Compound, System, Theory, Remark, Shortest distance from the molecule's Ta to an inhibitor's O [Å], Height of the precursor's Ta above the undisturbed layer's top heavy atom [Å], Net Bader charge of the adsorbed molecule [e]
a-SiO2 (4.1 OH/nm²), "pentakis(dimethylamido)tantalum adsorbed on a full inhibitor layer of acetic acid (bound by AcOH + OH* → C2H3O2* + H2O; 3.4 per nm²), 1.45 nm² cell", r2SCAN+rVV10, one patch of a glass that a learned potential made; the slab has a lower form, 2.48, 1.0, 0.01